DFT results

Compound; Symmetry; Case; Theory; Result
C4F6; R-3m; at 1.5 GPa; HSE06+D3; calculated smallest direct gap 7.640 eV
Al3Ga3P2As4; P3m1; -; GFN1-xTB (tight binding); "elastic constant C44 25.67 GPa; Poisson's ratio (Hill average) 0.275; Vickers hardness (empirical estimate) 4.882 GPa; longitudinal speed of sound in a polycrystal 5.100 km/s; transverse speed of sound in a polycrystal 2.841 km/s; elastic Debye temperature 333.6 K"